Simulation summary

At the ωB97M-V//ωB97X-D3(BJ) level, the gas-phase dissociation TiCl3(acac)⁺ → TiCl3⁺ + acac (acac: acetylacetonato) (remark: not checked against measurements) shows an energy of dissociation at 0 K of 3.73 eV.